Simulation summary

Formula	Symmetry	Case	Functional	Remark	Result
Co7Fe	P-6m2	+0.8% biaxial strain in the (0001) plane	DFT-PBEsol	doubtful	elastic strain energy 2.048 meV/atom
Sr2CaTi2O7	I4mm	+0.75% shear strain between [001] and [110]	MACE-MPA-0 (machine-learned potential)	doubtful: the cells may differ in a second way, such as a distortion that only some of them made, so their differences needn't come from the stated change	elastic strain energy -0.319 meV/atom; shear stress 0.173 GPa
H	I4/mmm	+2.4% uniaxial strain along [001], other dimensions held	PET-MAD-S 1.6+D3(BJ) (machine-learned potential)	-	elastic strain energy 0.165 meV/atom; uniaxial tensile stress (negative in compression) 0.107 GPa
TaTi2C3	Immm	+6.75% shear strain between [001] and [100]	MACE-MPA-0 (machine-learned potential)	-	elastic strain energy 38.44 meV/atom; shear stress 17.57 GPa
sylvanite (AgAuTe4)	-	+1.5% uniaxial strain along [010], other dimensions held	DFT-PBEsol	-	elastic strain energy 0.791 meV/atom; uniaxial tensile stress (negative in compression) 0.650 GPa
W2Zr	Fd-3m	+0.75% biaxial strain in the (001) plane	PET-MAD-S 1.6 (machine-learned potential)	-	elastic strain energy 1.789 meV/atom; half-trace of the in-plane stress tensor (compression negative) 2.075 GPa
ordered HfS0.5Se1.5	P3m1	-2% biaxial strain in the (0001) plane	MACE-MPA-0+D3(BJ) (machine-learned potential)	-	elastic strain energy 8.443 meV/atom; half-trace of the in-plane stress tensor (compression negative) -3.017 GPa
zinc-blende GaAs	F-43m	-0.8% uniaxial strain along [110]	SevenNet-0 (machine-learned potential)	-	elastic strain energy 0.343 meV/atom; uniaxial tensile stress (negative in compression) -0.577 GPa
Ge2Si	I-4m2	-1% biaxial strain in the (001) plane	DFT-PBEsol	-	elastic strain energy 2.131 meV/atom; half-trace of the in-plane stress tensor (compression negative) -1.517 GPa
HfSiO4	F-43m	+1% biaxial strain in the (111) plane	DFT-PBE	-	elastic strain energy 1.738 meV/atom; half-trace of the in-plane stress tensor (compression negative) 1.309 GPa
Pd2CoHf3Ge3	Amm2	+1.5% shear strain between [010] and [100]	PET-OMat-S (machine-learned potential)	-	elastic strain energy 0.981 meV/atom; shear stress 1.266 GPa
KTaO3	Pm-3m	+1.6% biaxial strain in the (111) plane	DFT-PBEsol	-	elastic strain energy 7.056 meV/atom; half-trace of the in-plane stress tensor (compression negative) 5.572 GPa
CSi5N8	I-4	-1% uniaxial strain along [001]	PET-OMat-S (machine-learned potential)	-	elastic strain energy 0.934 meV/atom; uniaxial tensile stress (negative in compression) -3.295 GPa
AlBN2	P3m1	-4.5% biaxial strain in the (0001) plane, other dimensions held	PET-MAD-S 1.6 (machine-learned potential)	-	elastic strain energy 75.39 meV/atom; half-trace of the in-plane stress tensor (compression negative) -36.38 GPa
GaLaO3	Imma	-0.75% biaxial strain in the (010) plane	r2SCAN+D4	-	elastic strain energy 1.392 meV/atom; half-trace of the in-plane stress tensor (compression negative) -2.569 GPa
Ga3AsSb2	Imm2	+1.8% shear strain between [010] and [001]	DFT-r2SCAN	-	elastic strain energy 1.286 meV/atom; shear stress 0.849 GPa
ordered Si0.5Ge0.5	P63mc	-3% biaxial strain in the (11-20) plane	SCAN	-	elastic strain energy 24.61 meV/atom; half-trace of the in-plane stress tensor (compression negative) -6.281 GPa
Ti2CoMgO6	R3	+3.6% uniaxial strain along [1-100], other dimensions held	PET-OMat-S (machine-learned potential)	-	elastic strain energy 12.22 meV/atom; uniaxial tensile stress (negative in compression) 9.970 GPa
Ag5CuSn2	Pmm2	+3% uniaxial strain along [100], other dimensions held	SevenNet-l3i5 (machine-learned potential)	-	elastic strain energy 5.203 meV/atom; uniaxial tensile stress (negative in compression) 2.793 GPa
rutile (TiO2)	-	+3% uniaxial strain along [001], other dimensions held	revPBE	-	elastic strain energy 13.07 meV/atom; uniaxial tensile stress (negative in compression) 12.54 GPa
AlB2-type ZrB2	P6/mmm	+2.4% uniaxial strain along [11-20]	PET-OMat-S (machine-learned potential)	-	elastic strain energy 8.440 meV/atom; uniaxial tensile stress (negative in compression) 10.73 GPa
rutile-type CuF2	P42/mnm	+2.4% biaxial strain in the (001) plane	MACE-MPA-0 (machine-learned potential)	-	elastic strain energy 0.878 meV/atom; half-trace of the in-plane stress tensor (compression negative) 0.251 GPa
K2BiAsSnS6	P3	+1% biaxial strain in the (0001) plane	PET-OMat-S (machine-learned potential)	-	elastic strain energy 1.287 meV/atom; half-trace of the in-plane stress tensor (compression negative) 0.736 GPa
half-Heusler ScNiBi	F-43m	-2.4% biaxial strain in the (001) plane, other dimensions held	DFT-PBEsol	-	elastic strain energy 18.98 meV/atom; half-trace of the in-plane stress tensor (compression negative) -6.732 GPa